We ran r2SCAN on InLaZn3 (Cmme, No. 67) and found that its average QTAIM atomic volume of La is 23.9 Å³, its average QTAIM atomic volume of Zn is 18.9 Å³ and its average QTAIM atomic volume of In is 24.5 Å³.
When C11H15N3O3 (P-1, No. 2) is calculated with r2SCAN+rVV10, the m_e* is 3.40 mₑ.
When C24H22Cl2CoN6O2 (P-1, No. 2) is calculated with r2SCAN+rVV10, the band gap pressure coefficient is -61.2 meV/GPa, the calculated volume deformation potential of the band gap a_V is 0.68 eV, the calculated dE_g^dir/d ln V is 0.73 eV, the volume scaling exponent of the magnetic moment is 0.01 and the bulk modulus is 11.2 GPa.
We ran r2SCAN on Y11Pt4Al9 (Cmmm) and found that its average QTAIM atomic volume of Y is 16.7 Å³, its average QTAIM atomic volume of Pt is 29.6 Å³ and its average QTAIM atomic volume of Al is 26.8 Å³.
We ran r2SCAN on BiGaO6Te (P-31c, No. 163) and found that its Te–O nearest-neighbor distance is 1.93 Å, its Ga–O nearest-neighbor distance is 1.98 Å and its Bi–O nearest-neighbor distance is 2.39 Å.
When C16H24CoN6O12 (P-1, No. 2) is calculated with r2SCAN+rVV10, the energy separation between the spin-up and spin-down valence band maxima is 0.37 eV and the spin splitting between the conduction band edges is 0.00 eV.
When Li5US5 (C2/m) is calculated with r2SCAN, the m_e* is 7.90 mₑ.
When Cl8CsTl2W (P2/m, No. 10) is calculated with r2SCAN+U+rVV10, the W–Cl nearest-neighbor distance is 2.30 Å, the Tl–Cl nearest-neighbor distance is 2.89 Å and the Cs–Cl nearest-neighbor distance is 3.50 Å.
When Sc2Rh2Ga (Immm) is calculated with r2SCAN, the optical absorption per unit volume of a small spherical particle in water between 400 and 700 nm is 13 μm²/μm³ and the optical absorption per unit volume of a small spherical particle in water between 700 and 1350 nm is 6.2 μm²/μm³.
When CaIn4 (Imma, No. 74) is calculated with r2SCAN, the interband imaginary permittivity ε″ at 3 eV is 7.3 and the interband imaginary permittivity ε″ at 5 eV is 3.2.
We ran r2SCAN on PtScZn2 (Fm-3m, No. 225) and found that its calculated E_gap with SO coupling is 0.00 eV.
When NbO6SnTa (P-31c, No. 163) is calculated with r2SCAN, the band gap E_g neglecting spin-orbit coupling (r2SCAN) is 1.68 eV.
We ran r2SCAN on Ba2Pt3InGa4 (P-4m2) and found that its spectral width of the hyperbolic regime is 0.00 eV and its average interband ε₂ between 800 and 2500 nm is 34.
We ran r2SCAN on Si6Ta2W (C222, No. 21) and found that its D(E_F) is 0.25 per eV per atom.
When BiZr2Se6 (C2/m) is calculated with r2SCAN+rVV10, the single-crystal elastic constant C11 is 51.7 GPa, the single-crystal elastic constant C12 is 17.3 GPa, the single-crystal elastic constant C13 is 32.0 GPa, the single-crystal elastic constant C22 is 89.4 GPa, the single-crystal elastic constant C23 is 28.1 GPa and the single-crystal elastic constant C33 is 53.5 GPa.
When YNi2Ge (Pnma) is calculated with r2SCAN, the Ni–Ge nearest-neighbor distance is 2.38 Å and the Y–Ni nearest-neighbor distance is 2.84 Å.
When K2SeS2O6 (P21/c) is calculated with r2SCAN shifted to the HSE06 gap, the E_onset (direct absorption, α = 1/μm) is 4.44 eV, the calculated blueshift of the absorption onset from the bandgap is 0.03 eV, the E_onset (direct absorption, α = 10/μm) is 5.79 eV, the direct absorption coefficient at 589 nm is 0.00 per μm and the limiting efficiency of a 0.5-micrometre-thick solar cell based on the direct absorption spectrum is 0.0 %.
When ErHo2Rb3Te6 (C2/m, No. 12) is calculated with HSE06 (remark: 4f levels left out), the calculated band gap is 1.96 eV.
When AlPSe4 (P-42c) is calculated with r2SCAN+rVV10, the energy separation between the two highest valence bands is 0.63 eV.
We ran r2SCAN+rVV10 on LaS4Sr2Tl (P2/m, No. 10) and found that its energy separation between the two highest valence bands is 1.20 eV.
We ran r2SCAN on IrRu5W2 (Amm2, No. 38) and found that its real part of the relative permittivity at 633 nm is 16 and its imaginary part of the dielectric function at 633 nm is 38.
When Sc3VC3 (Cmcm) is calculated with r2SCAN, the calculated band gap is 0.00 eV.
When Zr2C (R-3m) is calculated with r2SCAN (remark: metallic, and in good metals electrons carry most of the heat), the electronic thermal conductivity κ_e at 300 K estimated using the Wiedemann-Franz law is 29 W m-1 K-1, the K/G is 1.88, the speed of longitudinal sound waves is 5.81 km s⁻¹, the speed of sound (transverse waves) is 3.24 km s⁻¹, the Debye sound velocity v_D is 3.61 km s⁻¹, the Debye temperature is 415 K and the minimal lattice thermal conductivity (k_min) is 1.0 W m-1 K-1.
When AuCaGa2Zn (Imm2, No. 44) is calculated with r2SCAN, the spectral width of the hyperbolic regime is 0.00 eV and the average interband ε₂ between 800 and 2500 nm is 21.